Simulation summary

With PBEsol, we obtain for alpha-alane (AlH₃) (biaxial ε∥ = -1.6%, (0001) plane) (remark: without LO-TO splitting) an ω_max(Γ) of 1934 cm⁻¹.
With PBE, we obtain for MgSnN2 (P3m1) (-1% biaxial strain in the (0001) plane) (remark: without LO-TO splitting) an ω_max(Γ) of 647 cm⁻¹.
With SevenNet-0 (machine-learned potential), we obtain for LiZnPO4 (Pnma) (remark: without LO-TO splitting) an ω_max(Γ) of 1075 cm⁻¹.
With PBE, we obtain for NaMnO₂ (C2/m, monoclinic) (cell parameters taken from NaNiO₂) (remark: without LO-TO splitting) an ω_max(Γ) of 597 cm⁻¹.
With PBEsol, we obtain for Sr3Si2As4 (C2/c) (remark: without LO-TO splitting) an ω_max(Γ) of 464 cm⁻¹.
Calculations on NiPd (P6̄m2, hexagonal) with MACE-MPA-0 (machine-learned potential) (remark: without LO-TO splitting) yield an ω_max(Γ) of 248 cm⁻¹.
With PET-MAD-S 1.6 (machine-learned potential), we obtain for a freestanding sheet of TaSe₂ (remark: without LO-TO splitting) an ω_max(Γ) of 262 cm⁻¹.
With r²SCAN, we obtain for PbSb2O6-type SrSb₂O₆ (remark: without LO-TO splitting) an ω_max(Γ) of 666 cm⁻¹.
With MACE-MPA-0 (machine-learned potential), we obtain for CoNiP₂ (P4/mmm, tetragonal) (remark: without LO-TO splitting) an ω_max(Γ) of 283 cm⁻¹.
Calculations on ordered Ge₀.₂₅Si₀.₇₅O₂ (Cmmm, orthorhombic) with PBE (remark: without LO-TO splitting) yield an ω_max(Γ) of 877 cm⁻¹.
Calculations on TaSbO5 (Pm) with PBE (remark: without LO-TO splitting) yield an ω_max(Γ) of 859 cm⁻¹.
Calculations on FeCoPtPd (Pmmm, orthorhombic) with MACE-MPA-0 (machine-learned potential) (remark: without LO-TO splitting) yield an ω_max(Γ) of 200 cm⁻¹.
With PET-MAD-S 1.6+D3(BJ) (machine-learned potential), we obtain for ordered CdSe₀.₅Te₀.₅ (R3m, rhombohedral) (remark: without LO-TO splitting) an ω_max(Γ) of 173 cm⁻¹.
With PBE, we obtain for Sn₂GeSiO₈ (Pmmm, orthorhombic) (remark: without LO-TO splitting) an ω_max(Γ) of 846 cm⁻¹.
Calculations on a freestanding sheet of InI₃ with PET-OMAD-S (machine-learned potential) (remark: without LO-TO splitting) yield an ω_max(Γ) of 173 cm⁻¹.
Calculations on In₃PAs₂ (Imm2, orthorhombic) with PBEsol (remark: without LO-TO splitting) yield an ω_max(Γ) of 306 cm⁻¹.